DFT results

rock salt EuS by r2SCAN+rVV10 -> calculated energy gap 0.00 eV; vs lab value: optical gap = 1.65 eV
W(S$_{1-x}$Se$_x$)$_2$ (x = 0.25) (P6$_3$/mmc, hexagonal), substitutionally disordered alloy by HSE06 hybrid DFT -> calculated energy gap 1.56 eV
LiNb$_x$Ta$_{1-x}$O$_3$ (x = 0.5) (R3c, rhombohedral), substitutionally disordered alloy by HSE06 hybrid DFT -> calculated energy gap 5.10 eV
Ga1.75Co0.25O3 (C2/m), random alloy by HSE06 hybrid DFT -> calculated energy gap 3.19 eV
SrAg$_x$Cu$_{1-x}$As (x = 0.75) (P6$_3$/mmc, hexagonal), substitutionally disordered alloy by HSE06 hybrid DFT -> calculated energy gap 0.52 eV
triclinic C$_{10}$H$_{14}$Cd$_2$Cl$_4$CuN$_4$O$_8$ (P-1, triclinic) by r2SCAN+rVV10 -> calculated energy gap 1.57 eV
Zn$_x$Mg$_{1-x}$O (x = 0.867) (P6$_3$mc, hexagonal), substitutionally disordered alloy by HSE06 hybrid DFT -> calculated energy gap 2.83 eV
Zr$_x$W$_{1-x}$S$_2$ (x = 0.762) (P-3m1, trigonal), substitutionally disordered alloy by HSE06 hybrid DFT -> calculated energy gap 0.51 eV
In$_x$Al$_{1-x}$As (x = 0.622) (F-43m, cubic), substitutionally disordered alloy by HSE06 hybrid DFT -> calculated energy gap 1.27 eV
MgSiP1.267As0.733 (I-42d), random alloy by HSE06 hybrid DFT -> calculated energy gap 1.87 eV
tetragonal zirconium nitride (Zr$_2$N) (P4$_2$/mnm, tetragonal) by r2SCAN meta-GGA -> calculated energy gap 0.00 eV
monoclinic Pu$_2$NBr$_3$ (C2/m, monoclinic) by r2SCAN+rVV10 -> calculated energy gap 0.29 eV
orthorhombic Mg$_2$ZnSeS$_2$ (Cmc2$_1$, orthorhombic) by r2SCAN meta-GGA -> calculated energy gap 3.38 eV
monoclinic ordered Bi$_2$Se$_{0.5}$S$_{2.5}$ (C2/m, monoclinic) by r2SCAN+rVV10 -> calculated energy gap 0.72 eV
Ag2Zn0.75Fe0.25SiS4 (Pc), random alloy by HSE06 hybrid DFT -> calculated energy gap 2.98 eV
Cu$_2$ZnSi$_{0.75}$Ge$_{0.25}$Te$_4$ (I-42m, tetragonal), substitutionally disordered alloy by HSE06 hybrid DFT -> calculated energy gap 0.80 eV
Hg$_x$Mg$_{1-x}$S (x = 0.891) (F-43m, cubic), substitutionally disordered alloy by HSE06 hybrid DFT -> calculated energy gap 0.75 eV
tetragonal ZrPtBi intermetallic (I4/mmm, tetragonal) by r2SCAN+rVV10 -> calculated energy gap 0.00 eV
Sr$_x$Ba$_{1-x}$O$_2$ (x = 0.257) (I4/mmm, tetragonal), substitutionally disordered alloy by HSE06 hybrid DFT -> calculated energy gap 4.17 eV
In$_2$V$_{0.375}$Ti$_{0.625}$O$_5$ (Pna2$_1$, orthorhombic), substitutionally disordered alloy by HSE06 hybrid DFT -> calculated energy gap 2.21 eV
Ba3Zr2O7 (I4/mmm) by r2SCAN meta-GGA -> calculated energy gap 3.72 eV
ZnVFeO$_4$ (Fd-3m, cubic), substitutionally disordered alloy by HSE06 hybrid DFT -> calculated energy gap 2.09 eV
GaSb$_{1-x}$P$_x$ (x = 0.756) (F-43m, cubic), substitutionally disordered alloy by HSE06 hybrid DFT -> calculated energy gap 1.81 eV
GdV$_x$Cr$_{1-x}$O$_3$ (x = 0.25) (Pnma, orthorhombic), substitutionally disordered alloy by HSE06 hybrid DFT -> calculated energy gap 3.01 eV
AgGaS0.5Se1.5 (I-42d), random alloy by HSE06 hybrid DFT -> calculated energy gap 1.58 eV
rhombohedral ordered CdTe$_{0.25}$Se$_{0.75}$ (R3m, rhombohedral) by r2SCAN+rVV10 -> calculated energy gap 0.48 eV
cubic yttrium scandium oxide (YSc$_3$O$_6$) (Ia-3, cubic) by r2SCAN meta-GGA -> calculated energy gap 4.18 eV
InTa$_x$Nb$_{1-x}$O$_4$ (x = 0.25) (P2/c, monoclinic), substitutionally disordered alloy by HSE06 hybrid DFT -> calculated energy gap 4.88 eV
(Cu$_x$Au$_{1-x}$)$_2$O (x = 0.875) (Pn-3m, cubic), substitutionally disordered alloy by HSE06 hybrid DFT -> calculated energy gap 1.85 eV
Ca2YRh (Amm2) by r2SCAN+rVV10 -> calculated energy gap 0.00 eV
Sr2ZnWO6 (P21/c) by r2SCAN meta-GGA -> calculated energy gap 3.43 eV
Ba$_2$LaNb$_{0.75}$Bi$_{0.25}$O$_6$ (C2/m, monoclinic), substitutionally disordered alloy by HSE06 hybrid DFT -> calculated energy gap 4.04 eV